Simulation summary

formula, system, method, remark, binding energy Eb of the germanium 3d5/2 level with respect to the vacuum level of the surface without adsorbates (calibrated to one measured line) [eV], ΔBE(Ge 3d5/2) vs. the substrate peak [eV]
bare Ge(100) p(2×2) surface with tilted dimers, "surface Ge atom (bonded to 3 Ge, and to P of the adsorbate; 0.7 Å below the adsorbate-free surface's top heavy atom) beside intact adsorbed PH3, coverage 0.78 per nm²", PBEsol ΔSCF on r2SCAN+rVV10 geometries, "its lab check passed, but had no case like this; a 3p hole stands in for the 3d one", 34.13, 0.30